Simulation summary

BeZnSi2Sb3P (P1, triclinic); LC-ωPBE; mixing enthalpy with respect to I-4 BeZnSi2P4 and I-4 BeZnSi2Sb4 37.20 meV per atom